First-principles data

| formula | space group | system | theory | result | experiment |
|---|---|---|---|---|---|
| InSb₃Te₆ | P2₁/m | - | r2SCAN+rVV10 | density 6.06 g/cm³; E_compound − E_competing phases 72 meV/atom; cohesive energy Ec 2.73 eV/atom | - |
| Ca₈Ta₁₁VO₃₈ | P2 | nonmagnetic calculation | r2SCANh | density 6.28 g/cm³ | - |
| perovskite YMO | - | - | r2SCAN+U | density 5.60 g/cm³; E_compound − E_competing phases 7 meV/atom | YMnO3 (hexagonal, P63cm): density 5.14 g/cm³ (single crystal) |
| Rb₄OBr₂ | P6̄2m | - | r2SCAN+rVV10 | density 3.63 g/cm³; E_compound − E_competing phases 20 meV/atom; cohesive energy Ec 2.92 eV/atom | - |
| ditantalum nitride | P3̄m1 | - | r2SCAN | density 15.58 g/cm³; E_compound − E_competing phases 122 meV/atom; cohesive energy Ec 7.81 eV/atom; total density of states (TDOS) at EF 0.37 per eV per atom | Ta2N (P63/mmc): cohesive energy 7.98 eV per atom (atomization enthalpy at 298 K, thermochemical cycle); Ta2N (hexagonal, P63/mmc): density 15.86 g/cm³ (theoretical (X-ray) density) |
| ordered Mg₀.₇₅Cd₀.₂₅Se | Pmn2₁ | - | r2SCAN+rVV10 | density 3.91 g/cm³; E_compound − E_competing phases 15 meV/atom; cohesive energy Ec 3.47 eV/atom | - |
| rock-salt NaCl | Fm-3m | - | r2SCAN+rVV10 | density 2.25 g/cm³; E_compound − E_competing phases -508 meV/atom; cohesive energy Ec 3.37 eV/atom | density 2.163 g/cm³ (cubic, single crystal, 298 K), cohesive energy 153 kcal/mol |
| ErPdIn | P-62m | - | r2SCAN | density 10.16 g/cm³; E_compound − E_competing phases -33 meV/atom; total density of states (TDOS) at EF 0.71 per eV per atom | - |
| zinc diarsenide | P2₁/c | - | r2SCAN | density 5.12 g/cm³; E_compound − E_competing phases -92 meV/atom; cohesive energy Ec 2.62 eV/atom | density 5.08 g/cm³ |
| SiBr2Cl2 | P21/c | - | r2SCAN+rVV10 | density 2.81 g/cm³; E_compound − E_competing phases 7 meV/atom; cohesive energy Ec 3.27 eV/atom | - |
| Mg₄Hg₁₁CrS₁₆ | I4̄2m | - | r2SCAN+rVV10 | density 6.11 g/cm³; E_compound − E_competing phases 96 meV/atom; cohesive energy Ec 2.71 eV/atom | - |
| TiAl₂Si | I4/mmm | - | r2SCAN | density 3.64 g/cm³; E_compound − E_competing phases 28 meV/atom; cohesive energy Ec 4.54 eV/atom; total density of states (TDOS) at EF 0.45 per eV per atom | - |